Calculated properties

Compound & Space group & Case & Functional & Remark & Result \\
\hline
added fluorine atom in amorphous W36Si14N50 & - & gas-phase F2 in equilibrium with the half-filled most stable site, ideal-gas approximation, mean over simulation cells & PBEsol on rescaled r²SCAN geometries & not checked against measurements; the glass itself settled at a site, which makes this unsure; a most stable site has a host atom moved to another place, and a lower one may have been missed; a cell of the glass isn't fully settled; a learned potential made the glass & log10 of the gas pressure in bar at 25 °C -121.6; log10 of the gas pressure in bar at 100 °C -95.4; log10 of the gas pressure in bar at 400 °C -49.1 \\
Zn-substituted cubic BN (F-43m) ([Zn] = 2.7×10²¹ cm⁻³, 3.12% of B sites) & - & periodic neutral impurities, r2SCAN lattice of the undoped host, spin-orbit coupling neglected & LAK on r²SCAN geometries & not checked against measurements; its carriers are neither clearly free nor bound & total magnetization per dopant atom 0.96 μB; μ(Zn) 0.13 μB; magnetic moment on the ligands of Zn 0.38 μB \\
reaction Sc(Me-amd)2* → Sc(CH3NC(CH3)NCH2)(Me-amd)* + H* on Sc/Si-terminated ScSi(010) (axes c < a < b) & - & Me-amd: N,N'-dimethylacetamidinate & optB88-vdW//rev-vdW-DF2 & the same calculation in rev-vdW-DF2 missed its lab check & activation energy (E_a) relative to the adsorbed reactant state 1.00 eV \\
amorphous In-Zn oxide (In:Zn = 1:3) & - & Zn atom (neighbours O at 1.90, 1.93 and 2.11 Å; H at 1.55 Å; nearest metal Zn at 2.55 Å; 1.55 Å from the defect) at an O vacancy with one H 3.5 Å away (charge -1; as H on metal; the missing O was bonded to 1 In and 3 Zn; the metals nearest to the vacant site are Zn at 1.5 Å, Zn at 2.0 Å, Zn at 2.1 Å, In at 2.1 Å and In at 3.5 Å) & HSE06 ΔSCF on r²SCAN geometries & not checked against measurements; a learned potential made the glass; it may ionize in a larger cell; metals trap two of the electrons, and in HSE06 such forms are almost never as stable as charge +1; without the cell's charged background, about 0.2 eV higher per unit of positive charge & XPS chemical shift ΔE_b of the Zn 2p level relative to its mean in the defect-free film 0.25 eV \\
(0001)-oriented β-Si3N4 with 6.0 NH2 and 6.0 NH surface species per nm² & - & band of the antisymmetric N-H stretch of weakly hydrogen-bonded NH2 bonded to Si (2 modes per cell) at the reacting site after the step N-MoF5* + NH3 → N-MoF4(NH2)* + HF (earlier: MoF6 binds at N-H and loses F as HF; one surface proton had also moved), slab model with a cell area of 1.5 nm² & DFT (PBEsol) & such values missed their lab check in r2SCAN+rVV10; the product may have lower forms & intensity-weighted band center in the harmonic approximation 3512 cm-1 \\
fluorinated (0001)-oriented alpha-phase Al2O3, fluorine areal density 15.3×10¹⁴ cm⁻² & - & ligand transfer F* + GaCl3 → Cl* + GaFCl2, which hands Cl to a top Al atom (originally bonded to 3 O and 3 F), in-plane supercell area: 1.37 nm2 & RPBE//r²SCAN+rVV10 & not checked against measurements; a surface atom is also pulled from its site & reaction energy to the adsorbed products, referenced to the separated reactants, excluding desorption 2.00 eV \\
diamond cubic Si & Fd-3m & chlorine–sulfur complex (Cl_i–S_Si), Cs-symmetric defect, net charge 0 & HSE06 at r²SCAN's lattice & - & average S–Si bond length (2 bonds of the defect S, 64-site supercell, single k-point) 2.172 Å; defect bond length d_Cl-Si from a single-k-point calculation in the 64-site supercell 2.121 Å \\
pre-reactive complex for gas-phase ligand exchange between Ta(CH3)3Cl2 and Zn(C2H5)2 to form Ta(C2H5)(CH3)3Cl and Zn(C2H5)Cl & - & 2S+1 = 1 & PW6B95-D3(BJ)//ωB97X-D3(BJ) & not checked against measurements & enthalpy relative to the separated reactants at 298 K -20.0 kJ mol⁻¹ \\
the reaction CH3CH(CH3)NH2* → CH3CH(CH3)NH* + H* on Al/Cu-terminated η2-CuAl(001) (axes b < c < a) & - & - & harmonic transition-state theory on r²SCAN+rVV10//rev-vdW-DF2 & the same calculation in rev-vdW-DF2 missed its lab check on barriers & log10 k_fwd (s⁻¹) at 200 °C 1.7; log10 k_fwd (s⁻¹) at 300 °C 3.6; log10 k_fwd (s⁻¹) at 400 °C 5.1; log10 of the reverse reaction rate per site in s⁻¹ at unit coverages and 300 °C 1.8; log10 of the reaction probability per gas-surface collision at 300 °C -0.6 \\
second transition-state structure of F⁻-induced Si-N bond rupture in aqueous Si(NH2)2(OH)-NHSiH3 (Si₃N₄ cluster) & - & 4 further explicit waters, etchant at 1 mol/L, associative path; at this point: H transfer & ωB97M-V/SMD//B3LYP-D4 & - & Si(central)–N(leaving) Wiberg index 0.47; IAO partial charge of the central Si 1.80 e; intrinsic atomic orbital (IAO) charge of the departing nitrogen -1.04 e \\
zinc-blende AlAs & F-43m & Mo on Al's site & DD-RSH-CAM & less sure for a partly filled d or f shell & ε(0/+1) − E_v 1.15 eV; E_c − ε(0/+1) 1.08 eV \\
A-La2O3 & - & vacancy–zirconium complex (V_O–Zr_La), charge -2, spin 3/2, on the O site with 4 La at a mean 2.39 Å, about C3v symmetry, nucleus: O with 1 Zr at 2.06 Å and 3 La at 2.41 to 2.61 Å, 2.61 Å from the atom with the most spin, mean of 3 alike & r²SCAN on HSE06 geometries & - & nuclear quadrupole coupling constant of ¹⁷O -1.21 MHz; atomic spin population (Voronoi partitioning) 0.110 electrons \\
reaction HCl* → Cl* + H* on Si-terminated MnP-type RhSi(011) (axes b < a < c) precovered with 8.8 Cl per nm² & - & periodic surface cell of 1.58 square nanometres & optB88-vdW//rev-vdW-DF2 & not checked against measurements & reaction energy with each species adsorbed separately -0.53 eV \\
a-InGaO (In:Ga = 1:5) & - & Ga atom (bonded to 4 O; 3.86 Å from the defect) at interstitial H (charge -1; as a hydroxyl; nearest metals Ga at 2.2 Å, Ga at 2.3 Å, In at 2.7 Å, Ga at 3.3 Å and Ga at 3.6 Å) & LAK on r²SCAN geometries & such values missed their lab check; a learned potential made the glass; the structure isn't a minimum in HSE06; it may ionize in a larger cell; metals trap two of the electrons, and in HSE06 such forms are almost never as stable as charge +1 & ⁷¹Ga quadrupolar coupling constant C_Q 14.3 MHz \\
ferroelectric orthorhombic HfO2 & - & silicon–silicon complex (Si_Hf–Si_Hf), charge -2, C1 symmetry, local vibrational mode: the 6th highest of 7 & r2SCAN meta-GGA & its lab check passed, but had no case like this; may lie within the host's longitudinal optical band & Δω_harm (²⁸Si → ³⁰Si, both defect Si atoms) -3.9 cm-1 \\
Si2N2O & Cmc2_1 & bismuth substituting for silicon (Bi_Si), charge 0, spin 1/2, about C1 symmetry, nucleus: Si with 1 O at 1.61 Å and 3 N at 1.68 to 1.75 Å, 4.83 Å from the atom with the most spin & PBEsol on HSE06 geometries & - & atomic spin population (Voronoi partitioning) 0.009 electrons \\